Task: estimate the r2SCAN result for a (110) surface slab of Mn2CoZn (around 8 angstroms thick, outermost zinc swapped out for mercury) (remark: doubtful).
Answer: WF 4.44 eV

Q: What does HSE06 give for the neutral Vac_{Si} defect in V4C2Si (space group #63) (supercell of 42 atoms)?
A: The density of states within about 0.4 eV of the Fermi energy is 0.423 states/eV per atom.

Task: estimate the MACE-MPA-0 (machine-learned potential) result for the Ga_{Si} defect (site 2 of 3) in V3CoNi2Si3 (space group #156) (1/12 substitution).
Answer: energy of substitution 0.58 eV

Q: What does M06-SX give for Cs2SnBr3ClI2 (space group #42) (remark: doubtful: it includes the strain energy of another functional's geometry)?
A: The mixing enthalpy with respect to I4/mmm Cs2SnBr4I2 and I4/mmm Cs2SnCl4I2 is 2.776 meV/atom.

Q: What does optB88-vdW give for the Pt_{Zr} defect (6-fold site) in hexagonal ZrO (1/27 substitution)?
A: The density of states within about 0.4 eV of the Fermi energy is 0.227 states/eV per atom.

Task: estimate the HSE06 result for Nb3W5 (space group #229).
Answer: density of states within about 0.4 eV of the Fermi energy 0.444 states/eV per atom

Q: What does MACE-MPA-0 (machine-learned potential) give for BeHgS2 (space group #160) (remark: without LO-TO splitting)?
A: The highest phonon wavenumber at q = 0 (without LO–TO splitting) is 558 cm^-1.

Q: What does HSEsol give for the (10-10) surface of Y3FeAl3Sn2 (space group P-62m) (12.4 Å film)?
A: The WF is 3.29 eV.

Q: What does PBEsol give for the Cr_{Al} defect in CsCl-type FeAl (1/16 substitution)?
A: The a-axis lattice constant is 2.837 Å, the ⟨d_NN⟩ (dopant site, 8-fold coordination) is 2.405 Å and the volume change per atom is -0.862 %.

Q: What does PBEsol give for the (110) surface plane of Sc2CoGa (space group #225) (film 6.8 angstroms in thickness) (remark: not the ground state)?
A: The net spin moment is 0.08 μ_B/atom.

Q: What does N12 give for the (11-20) surface plane of MgRh4Zn3 (space group #166) (film 8.5 angstroms in thickness) (remark: doubtful: it includes the strain energy of another functional's geometry)?
A: The surface energy γ is 1.82 J m-2.

Q: What does PBEsol give for the neutral W_{Nb} defect in NbWO4 (space group #109) (supercell of 36 atoms)?
A: The density of states within about 0.4 eV of the Fermi energy is 0.321 states/eV per atom.